crystal  symmetry  case  functional  ¹¹⁵In nuclear quadrupole coupling constant [MHz]  net unpaired spin inside the atomic Voronoi polyhedron [electrons]
c-In2O3  -  fluorine–fluorine defect pair (F(i)–F(i)), charge -1, spin 1/2, about C1 symmetry, nucleus: In with 6 O at 2.12 to 2.26 Å, 2.26 Å from the atom with the most spin  r2SCAN on HSE06 geometries  112  -0.004
InGaZnO4  P2/m  Sn on Ga's site next to interstitial F, Ga and Zn ordered in rows, charge +1, spin 1/2, about Cs symmetry, nucleus: In with 6 O at 2.16 to 2.26 Å, 5.15 Å from the atom with the most spin  PBEsol on HSE06 geometries  202  -0.001